DFT results

Crystal  Symmetry  Case  Method  Remark  Result
lanthanum scandate (LaScO₃)  P3m1  -  PBE  -  conduction-band effective mass 0.98 m_e
NiSi2  Fm-3m  -  SevenNet-0 (machine-learned potential)  without LO-TO splitting  ω_max(Γ) 308 1/cm
greenockite (cadmium sulphide)  -  uniaxially strained by -0.8% along [11-20]  Stillinger-Weber (force field)  -  total energy per atom referenced to zero strain 0.525 meV atom⁻¹; uniaxial normal stress (compression negative) -0.851 GPa
O12 Ru2 Sr6 Zn1  C2/m  (001) in-plane biaxial strain of +2.25%  PBE  -  longest Zn–neighbour distance in the first coordination sphere 2.157 angstrom; strain component in the direction normal to (001) -1.749 %
TaTiMo2  Cmm2  -  PBEsol  without LO-TO splitting  ω_max(Γ) 235 1/cm
S4 Sn1 V1  P3m1  -  LDA  doubtful: it includes the strain energy of another functional's geometry  enthalpy of formation -0.66 eV per atom
Ga1 In5 Se6  -  atomically thin sheet, +1% equibiaxial in-plane strain  BLYP  -  computed direct band gap 1.673 eV
Co1 Cu4 Ni1 Sn2  Amm2  uniaxially strained by -2.4% along [001]  PBE  -  V/N 13.7 A^3/atom